Simulation summary

hybrid DFT (HSE06) gives SrAl2TiO6 in R32 (on the lattice of SrAl2ZrO6) a calculated band gap Eg of 3.05 eV.
RS-DDH gives C2H4O2SSe in Pc (at 1.5 GPa) a calculated lowest direct bandgap of 5.586 eV.
MACE-MPA-0 (machine-learned potential) predicts that distorted-rutile NbO2 in I41/a (+0.5% biaxial strain in the (001) plane) has a wavenumber of the lowest-lying optical phonon at the Brillouin zone centre (negative if imaginary) of 67.76 cm-1.
PET-OMAD-S (machine-learned potential) gives Ag4TeO5 in I4/m a wavenumber of the lowest-lying optical phonon at the Brillouin zone centre (negative if imaginary) of 20.12 cm-1.